{"compound": "In6AlGaN8", "space_group": "Cm", "method": "LDA", "enthalpy of mixing ΔH_mix from the Cm end members In3GaN4 and In3AlN4 [meV/atom]": 0.471}